Calculated properties

When the Li–Mg complex (Li_Zn–Mg_Zn) in InGaZnO4 [P2/m] (Ga and Zn ordered in rows, charge +1, spin 1, about Cs symmetry, nucleus: In with 6 O at 2.15 to 2.26 Å, 3.1 Å from the atom with the most spin, mean of 2 alike) is calculated with r²SCAN on HSE06 geometries (remark: the isotropic part lacks core polarization), the A_iso(¹¹⁵In) is -18.4 MHz and the axial component of the ¹¹⁵In hyperfine tensor, (A∥ − a_iso)/2 is -0.43 MHz. When Zr on In's site next to a vacancy of In in bixbyite In2O3 [Ia-3] (charge -1, spin 1/2, on the In site with 6 O at a mean 2.18 Å and the In site with 6 O at a mean 2.19 Å, about C1 symmetry, nucleus: In with 6 O at 2.06 to 2.30 Å, 2.3 Å from the atom with the most spin) is calculated with DFT-HSE06 (remark: this charge is never the stable one; the isotropic part lacks core polarization), the A_iso(¹¹⁵In) is -142 MHz and the axial component of the ¹¹⁵In hyperfine tensor, (A∥ − a_iso)/2 is -1.87 MHz.